First-principles data

Task: estimate the r²SCAN result for the tetragonal LaCoSi (001) surface [P4/nmm, #129].
Answer: activation barrier E_a for NH3(ads) dissociation calculated with the r2SCAN functional 0.86 eV, dissociative adsorption barrier of gas-phase NH3 (r2SCAN) 0.28 eV, E_ads(dissociated NH3, adjacent fragments, r2SCAN) -0.96 eV, transition-state energy E_TS for dissociative adsorption of NH3 (r²SCAN) 0.28 eV and r2SCAN molecular adsorption energy of NH3 -0.58 eV